With DFT (PBEsol), we obtain for In2AlBi3 (space group P3m1) a bulk modulus of 38 GPa.